DFT results

1. hydroxylated wurtzite ZnO(0001) with a bridging OH density of 5.6 × 10¹⁴ cm⁻², Zn atom (in C2H5O3Zn; bonded to C, and to 2 O of the surface) of the adsorbed product of the step O-ZnEt* + O3 → O-Zn(CH2CH2-OOOH)* (earlier: ZnEt2 binds at O-H and loses Et as C2H6), surface coverage 0.92 nm⁻²: PBEsol ΔSCF on r²SCAN+rVV10 geometries (remark: its lab check passed, but had no case like this; the slab has an unscreened polarization field; the slab's own field lowers the top's lines by roughly 0.2 eV against the substrate's; its calibration, in a metal, may not carry over; the product may have lower forms) Zn 2p3/2 XPS binding energy referred to the vacuum level of the surface before adsorption and calibrated to a single measured peak 1024.86 eV
2. bare amorphous InGaZnO<sub>4</sub> substrate, surface Zn atom (bonded to 3 O, and to O of the adsorbate; 1.6 Å below the adsorbate-free surface's top heavy atom) beside reacted HCOOH (split into CHO2 (on In and Zn) and H (on O)), surface coverage 0.86 nm⁻²: PBEsol ΔSCF on r²SCAN+rVV10 geometries (remark: its lab check passed, but had no case like this; one small patch, and a learned potential made the glass; its calibration, in a metal, may not carry over; other products may be lower) Zn 2p3/2 XPS binding energy referred to the vacuum level of the surface before adsorption and calibrated to a single measured peak 1027.47 eV
3. clean Cu(111) surface, Zn atom (in C2H5Zn; bonded to C, and to 3 Cu of the surface) of reacted ZnEt2 (split into C2H5Zn (on Cu) and C2H5 (on Cu)), surface coverage 0.67 nm⁻²: PBEsol ΔSCF on r²SCAN+rVV10 geometries (remark: its lab check passed, but had no case like this; its calibration, in a metal, may not carry over; other products may be lower) Zn 2p3/2 binding energy (referenced to the Fermi level, calibrated to one measured line) 1021.26 eV